Si (silicon) [Fd3̄m, cubic], Te_Si at the 90° Shockley partial, Burgers vector 1/6⟨112⟩, line along ⟨110⟩, glide plane (111), core structure: glide set, with the single-period reconstruction, one defect per 15.4 Å of line / r²SCAN (remark: this method missed its lab check; the clean core has a lower form, which was corrected for) / defect–dislocation binding energy at midgap E_F, q = 0 at the core and q = +2 in the bulk, positive for attraction: 1.17 eV / segregation energy to the dislocation for charge state +1, sign chosen so that positive means attraction: 1.04 eV / segregation energy to the dislocation for charge state 0, sign chosen so that positive means attraction: 1.49 eV
monoclinic ZrO2 [P21/c], Ir on Zr's site, charge 0, spin 1/2, about C1 symmetry, nucleus: O with 3 Zr at 2.08 to 2.15 Å, 2.77 Å from the atom with the most spin / r2SCAN on HSE06 geometries / ¹⁷O quadrupole coupling constant: 1.27 MHz / ∫(ρ↑ − ρ↓) dV over the atom's Voronoi cell: 0.046 electrons
gas-phase dissociative electron attachment e⁻ + GeCl2(NHMe2) → GeCl2⁻ + HNMe2 / CCSD(T)//ωB97X-D3(BJ) (remark: not checked against measurements) / 0 K thermochemical threshold energy: -0.23 eV
Au(111) slab, initially bare, with F surface coverage of 20.6 atoms per square nanometre, reaction HF(g) → F(surface) + 1/2 H2(g), surface area of 0.87 nm² per cell / RPBE//r2SCAN+rVV10 (remark: r2SCAN+rVV10 missed its lab check; a rebuilt layer, which a real surface needn't reach) / average reaction energy from zero to this coverage: 1.38 eV
TiN [Fm-3m], ordered alloy with Cr on 1 of 8 Ti sites, neutral Ti7CrN8 cell of symmetry Fm-3m, in tension along [100], other stresses relaxed / r²SCAN (remark: the structure may change to another form before the highest stress; the magnetic moment jumps along the path) / σ_true at 22.5% tensile strain: 28.3 GPa / σ_true at 25% tensile strain: 27.4 GPa
zinc-blende GaP [F-43m], vacancy of P, net spin 1 μB at charge +2 and 0 μB at charge +1 / r2SCAN + one-dimensional multiphonon theory with HSE06 coupling (remark: one charge is never the lowest (negative U); one charge would lose its carrier to a band; such values missed their lab check badly, and real capture can be far faster) / hole capture cross-section σ_p at 300 K via direct multiphonon emission, defect charge q = +1 before capture: 1.5e-21 cm²
reaction ScBr₃(g) + SiHCl₃(g) → Sc(SiCl₃)Br₂(g) + HBr(g) / ωB97M-V//ωB97X-D3(BJ) (remark: not checked against measurements; an atom bridges the metal and another atom in the product) / H(products) − H(reactants) at 298 K: 145.9 kJ mol⁻¹ / molar Gibbs energy change on reaction at 100 °C and a pressure of 1 bar: 148.6 kJ mol⁻¹ / molar Gibbs energy change on reaction at 200 °C and a pressure of 1 bar: 149.9 kJ mol⁻¹ / molar Gibbs energy change on reaction at 300 °C and a pressure of 1 bar: 151.2 kJ mol⁻¹ / molar Gibbs energy change on reaction at 400 °C and a pressure of 1 bar: 152.4 kJ mol⁻¹
formation of Hhfac* and HCOO* from hfac* and HCOOH* on Ir(100), Hhfac: hexafluoroacetylacetone (enol), hfac: hexafluoroacetylacetonate / r2SCAN+rVV10//rev-vdW-DF2 (remark: not checked against measurements) / ΔE_rxn (species adsorbed separately): -0.75 eV
zircon (ZrSiO₄), O vacancy complexed with interstitial H, charge 0, spin 1/2, about Cs symmetry, nucleus: Zr with 7 O at 2.14 to 2.29 Å, with the most spin / HSE06 (remark: this charge is never the stable one) / ∫(ρ↑ − ρ↓) dV over the atom's Voronoi cell: 0.473 electrons / atomic s spin population ρ_s (PAW sphere): 0.047 electrons / p-orbital spin population in the atom's PAW sphere: 0.001 electrons / d-orbital spin population in the atom's PAW sphere: 0.359 electrons / f-projected spin magnetization within the atom's PAW sphere: 0.001 electrons
rearranged form of fluorinated α-Al2O3(1-102), with terminal F and bridging F, after replacing 3.3 O per nm² by 2 F each, surface area of 1.22 nm² per cell / r2SCAN+rVV10 (remark: a rebuilt layer, which a real surface needn't reach) / valence band maximum of the slab's upper half relative to vacuum: -8.85 eV / CBM of the slab's upper half vs. vacuum: -2.62 eV
NiAl [Pm-3m], Nb on Al's site / r²SCAN (remark: not checked against measurements) / Nb impurity formation energy, referenced to bulk Nb and bulk Al: 1.60 eV
zero-bias junction of FE ZrO₂(001) (Pca2_1) with Ti-terminated TiN(111) on both sides, 8 cation planes thick, rock-salt TiN strained to fit the film, abrupt single-domain model, polarization counted from cubic fluorite, with 1/2 O added for each outermost cation at its top interface / RPBE on r2SCAN+rVV10 geometries (remark: not checked against measurements; a band edge is near the Fermi level in r2SCAN+rVV10, so carriers may spill into the film; electrons in the film probably pin an interface's barrier; such voltages were far off in lab checks, mostly with the wrong sign) / internal bias voltage at zero displacement field (top minus bottom electron barrier height): -0.11 V
unsaturated bond on a Si atom bonded to three N atoms, close to the interface of Si₃N₄ on the polar faces of Al₀.₂₅Ga₀.₇₅N, 5.1 Å into the amorphous Si3N4 from interface 2, the N face, (000-1), of Al0.25Ga0.75N against Si3N4, total charge 0, reaction: Si• + NH3 → Si-NH2 + H / r2SCAN+rVV10 (remark: one path at one site in one model; the bonds that change differ from those named; not checked against measurements) / E_TS relative to neutral DB + NH₃(g): 0.49 eV / FS energy referenced to the separated reactants, neutral dangling bond and gas-phase NH₃: 0.26 eV
(0001) surface of β-Si₃N₄ bearing 6.0 NH₂ and 6.0 NH per square nanometer, band of the antisymmetric Si-C stretch of CH3 bonded to Si (mixed with the rock of CH3 bonded to Si; the lower in wavenumber of 2 such; one mode per cell) at the reacting site after the step N-H* + SiMe3(NMe2) → N-SiMe2(NMe2)* + CH4, in-plane cell area of 1.5 nm² / GGA-PBEsol (remark: not checked against measurements; the product may have lower forms) / I_IR per cell (E ⊥ surface): 0.0 km/mol
interstitial Ag atom in phosphosilicate glass with P/Si ratio 1/8, -1 charge state, Fermi level at the middle of the gap, averaged over supercells using the most stable site in each / DD-PBE0 on r2SCAN geometries (remark: not checked against measurements; the glass is a bond-switching model) / dissolution energy with respect to a free Ag atom: 1.95 eV
AsH₃ on an aminated monoclinic HfO₂(001) slab with 3.8 bridging NH₂ and 3.8 bridging OH per nm², adsorbed as the whole molecule, 0.95 per square nanometre / ωB97M-V//r2SCAN+rVV10 (remark: not checked against measurements; the surface is metastable, as it has a lower form) / binding energy to the surface (negative if bound): -0.48 eV
monoclinic gallium(III) oxide, N-on-O substitution complexed with a Si-on-Ga substitution, 0 charge state, O site with CN = 4 and Ga site with CN = 4, Cs symmetry / RPBE at r2SCAN's lattice / average Si–O bond length over 3 bonds to the defect Si: 1.677 Å / N-Si bond distance at the defect site: 1.709 Å
gas-phase conversion of SiH₂I₂ to SiH₂IOCH(CH₃)₂ via protonolysis by CH₃CH(CH₃)OH with release of HI / transition-state theory with Eckart tunneling on PBE0-D3(BJ)//ωB97X-D3(BJ) (remark: the same calculation in ωB97M-V missed its lab check on rates) / log10 k at 100 °C (high-pressure limit, k in cm³ molecule⁻¹ s⁻¹): -17.6 / log10 k at 200 °C (high-pressure limit, k in cm³ molecule⁻¹ s⁻¹): -17.2 / log10 k at 300 °C (high-pressure limit, k in cm³ molecule⁻¹ s⁻¹): -16.9 / log10 k at 400 °C (high-pressure limit, k in cm³ molecule⁻¹ s⁻¹): -16.7
α-cristobalite SiO2(101) with 4.9 single silanols per nm², band of the Si-O stretch of OH bonded to Si (one mode per cell) at the reacting site after the step Zr-O-H* + Hf(NMe2)4 → Zr-O-Hf(NMe2)3* + HNMe2 (earlier: ZrCl4 binds at O-H and loses Cl as HCl, then H2O replaces the grafted group's Cl with OH, releasing HCl (three times)), 1.6 nm² cell / r2SCAN+rVV10 (remark: such values missed their lab check in r2SCAN+rVV10; the product may have lower forms) / band position (harmonic approximation): 992 cm-1 / harmonic frequency with H replaced by D: 986 cm-1
Ga dangling bond with three N back-bonds and added SH near the Si₃N₄ interface on the polar faces of GaN, depth 0.6 Å in the GaN, Ga-polar (0001) face against Si₃N₄, interface 1 / r²SCAN (remark: one site in one model; a metastable level in HSE06; the glass itself may hold the carrier; a lower structure may be missing; a nearby site is lower; a lower state of another sort isn't counted; the same calculation in HSE06 missed its lab check) / (+1/0) charge transition level above the VBM of GaN: 0.45 eV
amorphous In-Ga-Zn oxide (In:Ga:Zn = 2:1:1), Ga atom (bonded to 5 O; 2.50 Å from the defect) at interstitial H (charge +1; as a hydroxyl; nearest metals In at 2.5 Å, In at 2.5 Å, Ga at 2.5 Å, Ga at 2.5 Å and In at 2.9 Å) / HSE06 on r2SCAN geometries (remark: such values missed their lab check; a learned potential made the glass) / ⁷¹Ga C_Q: -19.9 MHz
bare Cu(110), ordered monolayer of the amine C4H11N (R-NH2 → RNH2*, R = butyl), 4.46 molecules per nm², 2 per cell / r2SCAN+rVV10 on rev-vdW-DF2 geometries (remark: not checked against measurements; a thicker slab binds a little more weakly) / ΔE_rxn per molecule (vs uncoated surface + gas, negative if favourable): -1.20 eV
CH₂C(O)O* + O* → CHC(O)O* + OH* step on the (111) surface of Pt / harmonic transition-state theory on optB88-vdW//rev-vdW-DF2 (remark: the same calculation in rev-vdW-DF2 missed its lab check on barriers) / log10 of the forward rate coefficient in s⁻¹ per surface site at 200 °C, for unit coverages of the reactants: 0.9 / log10 of the forward rate coefficient in s⁻¹ per surface site at 300 °C, for unit coverages of the reactants: 3.1 / log10 of the forward rate coefficient in s⁻¹ per surface site at 400 °C, for unit coverages of the reactants: 4.6 / log₁₀(k_−1/s⁻¹), reverse step, per site with θ = 1 for each reacting adsorbate, T = 300 °C: 2.5
amorphous InZnO_x (In/Zn = 1/3), O atom (bonded to 2 In and 2 Zn; 2.77 Å from the defect) at an O vacancy (charge +2; the missing O was bonded to 1 In and 4 Zn; nearest metals Zn at 2.0 Å, Zn at 2.1 Å, Zn at 2.3 Å, In at 2.4 Å and Zn at 3.0 Å) / r²SCAN (remark: not checked against measurements; a learned potential made the glass; includes a lasting rearrangement of the glass; without the cell's charged background, about 0.2 eV higher per unit of positive charge; with the core hole its sign may differ) / initial-state O 1s core-level binding energy shift relative to the O average in the defect-free film: 0.22 eV / initial-state O 1s core-level shift (CLS) from the same atom's binding energy in the pristine structure: -0.24 eV
amorphous InGaO_x (In/Ga = 1/5), O atom (bonded to 2 In and 1 Ga; 3.34 Å from the defect) at an O vacancy holding one H (charge +1; as H on metal; the missing O was bonded to 1 In and 2 Ga; nearest metals Ga at 1.9 Å, Ga at 2.1 Å, In at 2.2 Å, Ga at 3.6 Å and Ga at 3.6 Å) / r²SCAN (remark: not checked against measurements; a learned potential made the glass; without the cell's charged background, about 0.2 eV higher per unit of positive charge; with the core hole its sign may differ) / initial-state O 1s core-level binding energy shift relative to the O average in the defect-free film: -0.06 eV / initial-state O 1s core-level shift (CLS) from the same atom's binding energy in the pristine structure: 0.35 eV
amorphous multicomponent oxide with In, Ga and Zn cations in a mole ratio of 3:2:1, In atom (neighbours O at 1.98, 2.09, 2.12, 2.20 and 2.29 Å; nearest metal Ga at 2.93 Å; 2.26 Å from the defect) at an O vacancy (charge +2; the missing O was bonded to 1 In, 2 Ga and 1 Zn; nearest metals In at 2.3 Å, Zn at 2.4 Å, Ga at 2.6 Å, Ga at 2.7 Å and Ga at 3.1 Å) / LAK on r2SCAN geometries (remark: such values missed their lab check, which had only other elements; a learned potential made the glass) / C_Q(¹¹⁵In): 303 MHz / asymmetry η_Q of the quadrupole coupling tensor: 0.59
hybrid organosilica glass (SiCOH) with CH₂ substituted for one in four bridging oxygens (simulation cell Si₃₂C₁₆O₄₈H₃₂), reaction Si-C + H2S → Si-SH + H-C of one molecule with one Si-C bond, one bond chosen as representative, 1.84 Å long, coordination 3 O + 1 C at the attacked Si and 2 H + 2 Si at the leaving C, angles to the bond at that C 110°, 110°, 110° / r2SCAN+rVV10 (remark: barely checked against measurements; the glass is a bond-switching model; other bonds change too; probably about 0.2 eV too low, to judge by coupled cluster on molecules) / ΔE‡ (relative to the separated gas molecule and glass): 2.57 eV / activation energy relative to the molecule's lowest-energy state next to the bond: 3.06 eV
3R-MoS2 [R3m], Ir on Mo's site / DD-RSH-CAM / maximum stable charge state: 1 e
wurtzite GaN [P63mc], B on Ga's site next to a vacancy of N, net spin 1 μB at charge +2 and 0 μB at charge +1, in a metastable form at charge +1 / r2SCAN + one-dimensional multiphonon theory with HSE06 coupling (remark: one charge is never the lowest (negative U); other routes probably dominate; such values missed their lab check badly, and real capture can be far faster) / direct nonradiative multiphonon electron capture cross section at T = 300 K, initial charge state +2: 1.3e-17 cm²
CH on Se's site in free-standing monolayer PdSe2 (pentagonal) / r2SCAN+rVV10 (remark: such values missed their lab check) / (+/0) thermodynamic transition level above the valence band edge: -0.21 eV / (+/0) thermodynamic transition level below the conduction band edge: 1.82 eV / vacuum-aligned ε(+1/0): -5.82 eV / (0/−) thermodynamic transition level above the valence band edge: 0.64 eV / (0/−) thermodynamic transition level below the conduction band edge: 0.97 eV / vacuum-aligned ε(0/-1): -4.97 eV
CO₂ on the bare Y₂O₃(111) surface, bixbyite structure, adsorbed as the whole molecule, 0.52 per square nanometre / RPBE-D3//r2SCAN+rVV10 / binding energy to the surface (negative if bound): -1.06 eV
Si-O bond cleavage of Si(OH)₃-OH by aqueous OH⁻, 2 added explicit waters, c(etchant) = 1 mol/L, along the associative path / ωB97M-V/C-PCM//B3LYP-D4 (remark: this method missed its lab check) / ΔG‡(25 °C, largest rise from reactants or any earlier minimum): 44.0 kJ mol⁻¹ / per-bond log10 TST rate (rate in s⁻¹) for 1 M etchant at T = 25 °C: 5.1